DFT results

We ran r2SCAN on TbPtGe [Pnma] and found that its V<sub>zz</sub> at the Ge nucleus is 6.87 ×10²¹ V/m², its quadrupole asymmetry parameter for germanium is 0.11, its absolute value of eQV_zz/h at the germanium nucleus is 32.6 MHz and its position of the highest-frequency peak in the germanium NQR spectrum is 5.42 MHz.

We ran r2SCAN on Ag<sub>2</sub>ZnAl [P4/mmm, no. 123] and found that its maximum ρλ over the transport axes is 11.6 ×10⁻¹⁶ Ω m².

We ran r²SCAN+rVV10 on CsMnThS3 [Cmcm] and found that its heat of formation is -1.7 eV per atom.

We ran r2SCAN on Sc<sub>4</sub>Au<sub>3</sub>Sn [R-3m, no. 166] and found that its Re(ε) at 633 nm is 3.1 and its ε<sub>2</sub> at 633 nm is 9.9.